MS0 run on OTi2Zr (Imma) (remark: doubtful: the cells may differ in a second way, such as a distortion that only some of them made, so their differences needn't come from the stated change) finished: energy of formation = -1.51 eV/atom
SevenNet-0 (machine-learned potential) run on Cr3VW2 (Amm2) finished: energy of formation = -0.14 eV/atom
r2SCAN+rVV10 run on Al2LaMgPt2 (P-3m1) finished: energy of formation = -1.02 eV/atom
r2SCAN+D3(BJ) run on Hf2NbSe6 (R-3) finished: energy of formation = -1.31 eV/atom
TPSS run on GeNbS6Zr (P3m1) (remark: doubtful: it includes the strain energy of another functional's geometry) finished: energy of formation = -0.92 eV/atom
DFT-PBEsol run on Ca2PbSe4Sr (P2/m) finished: energy of formation = -1.66 eV/atom
SevenNet-0 (machine-learned potential) run on LuNbS4 (C2/c) finished: energy of formation = -1.23 eV/atom
MACE-MPA-0 (machine-learned potential) run on Mg4ZnS2Te3 (Imm2) finished: energy of formation = -0.97 eV/atom
PET-OMat-S+D3(BJ) (machine-learned potential) run on NaLi2InP2 (P-3m1) finished: energy of formation = -0.42 eV/atom
DFT (LDA) run on Al2In2NSb3 (P3m1) finished: energy of formation = 0.03 eV/atom
r2SCAN+rVV10 run on S2Se4Ti2Zr (C2) finished: energy of formation = -1.48 eV/atom
PET-OMAD-S (machine-learned potential) run on MgCd2Zn (Fm-3m) finished: energy of formation = 0.00 eV/atom
DFT-HSE06 run on NbMoB2 (Pmc21) finished: energy of formation = -0.74 eV/atom
DFT-PBEsol run on InN6Sc4Y (P3m1) finished: energy of formation = -1.62 eV/atom
PET-OMat-S (machine-learned potential) run on Ti2VAlC2 (P63mc) finished: energy of formation = -0.74 eV/atom
MACE-MPA-0+D3(BJ) (machine-learned potential) run on Br2I4Li2Te (C2) finished: energy of formation = -1.04 eV/atom
DFT (LDA) run on GeAl2ZrO6 (P-3m1) (remark: doubtful: it includes the strain energy of another functional's geometry) finished: energy of formation = -2.81 eV/atom
rev-vdW-DF2 run on N3Nb2Ta (Imm2) (remark: doubtful: it includes the strain energy of another functional's geometry) finished: energy of formation = -1.33 eV/atom
r2SCAN+D3(BJ) run on Cd3Se4Sn (I-42m) finished: energy of formation = -0.55 eV/atom
DFT-PBEsol run on Al2In4P3Sb3 (P3m1) finished: energy of formation = -0.14 eV/atom
PET-MAD-S 1.6 (machine-learned potential) run on InSc2Hf (P4/mmm) (remark: doubtful: it relaxed to a cell whose proportions differ from the given one's by over 8%) finished: energy of formation = -0.26 eV/atom
LAK run on PdSn (P6_3/mmc) finished: energy of formation = -0.32 eV/atom
DFT-r2SCAN run on RhNi2Co3 (P4/mmm) finished: energy of formation = 0.02 eV/atom
SevenNet-l3i5 (machine-learned potential) run on Ga3Mg2SiY6 (I4mm) finished: energy of formation = -0.47 eV/atom
DFT-HSE06 run on MgSnZn (P6_3mc) (remark: doubtful: it includes the strain energy of another functional's geometry) finished: energy of formation = -0.08 eV/atom
PET-OMat-S (machine-learned potential) run on C4HfNbTa2 (P2/m) finished: energy of formation = -0.73 eV/atom
DFT-PBEsol run on HfK3Te6Zr2 (Cm) (remark: doubtful: it relaxed to a cell whose proportions differ from the given one's by over 8%) finished: energy of formation = -0.95 eV/atom
SCAN run on InPtRu2 (I4/mmm) (remark: doubtful: it includes the strain energy of another functional's geometry) finished: energy of formation = 0.11 eV/atom
DFT (LDA) run on S2Se2SnZn2 (C2) finished: energy of formation = -0.60 eV/atom
DFT-PBEsol run on ordered Zn0.75Hg0.25S (Cmmm) finished: energy of formation = -0.41 eV/atom
DFT-PBEsol run on Cu2InPd (P4/mmm) finished: energy of formation = -0.20 eV/atom
AM05 run on AuSiY (P6_3mc) finished: energy of formation = -0.89 eV/atom